DFT results

| Formula | Space group | Case | Method | Remark | Result |
|---|---|---|---|---|---|
| Rb2Ag2SeTe | P-6m2 | -1% biaxial strain in the (10-10) plane | ωB97X | - | calculated smallest direct gap 4.747 eV |
| ordered Mg2Ta0.5Nb0.5N3 | Cm | +2.4% biaxial strain in the (100) plane | DFT (PBEsol) | - | average volume per atom 13.4 Å3/atom |
| GeGa2O4 | Ama2 | -2% biaxial strain in the (010) plane | hybrid DFT (HSE06) | - | calculated smallest direct gap 4.699 eV |
| LaInN | P4/nmm | - | WC | doubtful | mean density of states in a window of roughly ±0.2 eV centred on E_F 0.747 states/eV per atom |
| ordered HgS0.8Se0.2 | I4/mmm | on the lattice of Pb5S4Se | AM05 | - | mean density of states in a window of roughly ±0.2 eV centred on E_F 0.692 states/eV per atom |
| Cu2AlBS4 | I-4 | - | DFT (r2SCAN) | - | softest optical mode frequency at q = 0 (negative if unstable) 90.88 1/cm; average lattice thermal conductivity at 300 K 7.128 W/(m K); κ_L perpendicular to c at 300 K 6.509 W/(m K); lattice contribution to the c-axis thermal conductivity at 300 K 8.365 W/(m K); Tr(κ_L)/3 at 300 K with zero isotopic mass variance 7.175 W/(m K) |
| Si5C | I-4m2 | on the lattice of Ge5C | DFT (PBEsol) | - | mean density of states in a window of roughly ±0.2 eV centred on E_F 0.045 states/eV per atom |
| Ta4WCr | P4/mmm | - | DFT (r2SCAN) | - | mean density of states in a window of roughly ±0.4 eV centred on E_F 1.000 states/eV per atom |
| TiCuZnAl | F-43m | - | DFT (PBEsol) | - | calculated bandgap energy 0.00 eV |
| Y3ScCu4 | P4/mmm | - | DFT (LDA) | doubtful: it includes the strain energy of another functional's geometry | formation energy -0.21 eV/atom |
| MgCdTe2 | P-4m2 | -1.2% biaxial strain in the (001) plane | evGW0@r²SCAN | - | calculated bandgap energy 2.81 eV |
| V3TiRh2 | P4mm | - | PET-OMat-S (machine-learned potential) | - | K_0 187 GPa |
| CoMoN2 | P63/mmc | - | DFT (LDA) | - | magnetic moment 0.73 μ_B/atom |
| BiTeF | P6_3mc | -1% biaxial strain in the (0001) plane | SOGGA | - | average ε_∞ 9.375; n_∞ (orientational average) 3.062 |
| SrSb2Sc2O7 | R32 | - | MACE-MPA-0 (machine-learned potential) | - | formation energy -2.57 eV/atom |
| MgTiGa2 | P4/mmm | +0.8% uniaxial strain along [001] | DFT (r2SCAN) | - | average transverse strain -0.196 % |
| Ba2PtH4 | I4/mmm | on the lattice of Sr2PtH4 | hybrid DFT (HSE06) | - | mean nearest-neighbour distance 2.132 angstrom; avg. NN distance at the Ba site (8 neighbors) 2.610 angstrom |
| ZrHf2O6 | Cm | - | OFR2 | - | calculated bandgap energy 4.07 eV |
| Ga2Al2Te3O3 | Cm | - | rVV10 | without LO-TO splitting | highest-frequency Γ mode without LO–TO splitting 782 1/cm |
| TiNi2 | Fd-3m | - | PET-OMAD-S (machine-learned potential) | - | average volume per atom 12.1 Å3/atom |
| LiNiBr4 | I-4 | - | PET-OMat-S (machine-learned potential) | - | formation energy -0.78 eV/atom |
| PtCu5 | P-62m | - | PET-OMat-S (machine-learned potential) | - | average volume per atom 12.6 Å3/atom |
| ordered Ge0.125Si0.875 | R3 | on the lattice of SnSi7 | hybrid DFT (HSE06) | doubtful | calculated bandgap energy 0.24 eV |
| AlB3N3As | R3m | - | DFT (PBEsol) | - | softest optical mode frequency at q = 0 (negative if unstable) 103.9 1/cm |
| Pb2FeO2F2 | I4/mmm | - | PET-OMat-S (machine-learned potential) | - | shear modulus (VRH average) 30.01 GPa; E_Hill 80.88 GPa; c11 134.0 GPa; c12 92.99 GPa; c13 56.69 GPa; c33 123.3 GPa |
| ordered In0.25Al0.75P0.5Sb0.5 | P3m1 | - | hybrid DFT (HSE06) | - | formation energy -0.35 eV/atom |
| Cs4AuBr2Cl | P2/m | - | DFT (r2SCAN) | - | formation energy -1.69 eV/atom |
| NiAgIn | F-43m | - | DFT (PBEsol) | - | average volume per atom 17.9 Å3/atom |
| Ti5Zr | P-62m | - | DFT (r2SCAN) | - | calculated bandgap energy 0.00 eV |
| CsBrF2 | Pnnm | - | DFT (PBEsol) | - | softest optical mode frequency at q = 0 (negative if unstable) 24.98 1/cm; average ε_∞ 2.380; n_∞ (orientational average) 1.543 |
| Cd2ZnF6 | P-3m1 | - | DFT (r2SCAN) | - | calculated bandgap energy 3.10 eV |
| ScLaAl2Si2 | P-3m1 | - | hybrid DFT (HSE06) | - | K_0 86 GPa |